r2SCAN run on c-Si, substitutional gold neighboring substitutional germanium, net spin 2 μB at charge +1 and 3 μB at charge 0 (remark: the spin is unsure; such values missed their lab check) finished: E(q = +1, Req of q = 0) − E(q = +1, Req of q = +1) = 0.04 eV, Huang–Rhys factor in charge state +1, starting from the geometry of charge state 0 = 2.1, accepting-mode phonon energy ħΩ for charge state +1, along the +1/0 configuration coordinate = 18 meV, E(q = 0, Req of q = +1) − E(q = 0, Req of q = 0) = 0.06 eV, Huang–Rhys factor in charge state 0, starting from the geometry of charge state +1 = 3.0, accepting-mode phonon energy ħΩ for charge state 0, along the +1/0 configuration coordinate = 20 meV
r2SCAN run on wurtzite AlN (P63mc), Si on Al's site next to a vacancy of N, net spin 0 μB at charge -2 and 1 μB at charge -3 (remark: one charge is never the lowest (negative U); such values missed their lab check) finished: E(q = -2, Req of q = -3) − E(q = -2, Req of q = -2) = 0.99 eV, E(q = -3, Req of q = -2) − E(q = -3, Req of q = -3) = 1.09 eV
HSE06 run on wurtzite ZnO (P6_3mc, No. 186), zinc vacancy neighboring interstitial hydrogen, net spin 1 μB at charge 0 and 0 μB at charge -1 (remark: from an extrapolated curve; such values missed their lab check) finished: E(q = 0, Req of q = -1) − E(q = 0, Req of q = 0) = 0.56 eV, Huang–Rhys factor in charge state 0, starting from the geometry of charge state -1 = 18
r2SCAN run on diamond-cubic Ge (Fd-3m), S on Ge's site next to Sn on Ge's site, net spin 0 μB at charge +2 and 1 μB at charge +1 (remark: depends on the cell's size; such values missed their lab check) finished: E(q = +2, Req of q = +1) − E(q = +2, Req of q = +2) = 0.03 eV, Huang–Rhys factor in charge state +2, starting from the geometry of charge state +1 = 1.8, accepting-mode phonon energy ħΩ for charge state +2, along the +2/+1 configuration coordinate = 15 meV, E(q = +1, Req of q = +2) − E(q = +1, Req of q = +1) = 0.02 eV, Huang–Rhys factor in charge state +1, starting from the geometry of charge state +2 = 1.7, accepting-mode phonon energy ħΩ for charge state +1, along the +2/+1 configuration coordinate = 14 meV
r2SCAN run on diamond (C), substitutional manganese, net spin 2 μB at charge +1 and 1 μB at charge 0 (remark: such values missed their lab check) finished: E(q = +1, Req of q = 0) − E(q = +1, Req of q = +1) = 0.06 eV, Huang–Rhys factor in charge state +1, starting from the geometry of charge state 0 = 0.51, accepting-mode phonon energy ħΩ for charge state +1, along the +1/0 configuration coordinate = 109 meV, E(q = 0, Req of q = +1) − E(q = 0, Req of q = 0) = 0.06 eV, Huang–Rhys factor in charge state 0, starting from the geometry of charge state +1 = 0.51, accepting-mode phonon energy ħΩ for charge state 0, along the +1/0 configuration coordinate = 111 meV
HSE06 run on monoclinic ZrO2 (P21/c), Au on Zr's site, net spin 0 μB at charge -1 and 1 μB at charge -2 (remark: such values missed their lab check) finished: E(q = -1, Req of q = -2) − E(q = -1, Req of q = -1) = 1.32 eV, Huang–Rhys factor in charge state -1, starting from the geometry of charge state -2 = 26, accepting-mode phonon energy ħΩ for charge state -1, along the -1/-2 configuration coordinate = 45 meV, E(q = -2, Req of q = -1) − E(q = -2, Req of q = -2) = 1.34 eV, Huang–Rhys factor in charge state -2, starting from the geometry of charge state -1 = 30, accepting-mode phonon energy ħΩ for charge state -2, along the -1/-2 configuration coordinate = 40 meV
HSE06 run on zinc-blende GaSb, chromium-for-gallium substitution, net spin 3 μB at charge 0 and 4 μB at charge -1 (remark: may be a broken-symmetry spin state; such values missed their lab check) finished: E(q = 0, Req of q = -1) − E(q = 0, Req of q = 0) = 0.09 eV, Huang–Rhys factor in charge state 0, starting from the geometry of charge state -1 = 11, accepting-mode phonon energy ħΩ for charge state 0, along the 0/-1 configuration coordinate = 8 meV, E(q = -1, Req of q = 0) − E(q = -1, Req of q = -1) = 0.09 eV, Huang–Rhys factor in charge state -1, starting from the geometry of charge state 0 = 11, accepting-mode phonon energy ħΩ for charge state -1, along the 0/-1 configuration coordinate = 7 meV
HISS run on ZnGaInO4 (P2/m, No. 10), aluminum-for-gallium substitution neighboring a zinc vacancy, with its cations ordered, net spin 1 μB at charge -1 and 0 μB at charge -2 (remark: one charge is never the lowest (negative U); such values missed their lab check) finished: E(q = -1, Req of q = -2) − E(q = -1, Req of q = -1) = 1.22 eV, Huang–Rhys factor in charge state -1, starting from the geometry of charge state -2 = 45, accepting-mode phonon energy ħΩ for charge state -1, along the -1/-2 configuration coordinate = 23 meV, E(q = -2, Req of q = -1) − E(q = -2, Req of q = -2) = 1.61 eV, Huang–Rhys factor in charge state -2, starting from the geometry of charge state -1 = 46, accepting-mode phonon energy ħΩ for charge state -2, along the -1/-2 configuration coordinate = 32 meV